First-principles data

Compound	Theory	Remark	Thermochemical threshold energy at 0 K [eV]
the gas-phase dissociative electron attachment e⁻ + TaCl3(OH) → TaCl3 + OH⁻	r2SCAN-D4//ωB97X-D3(BJ)	not checked against measurements; a ground state's spin is unsure	3.27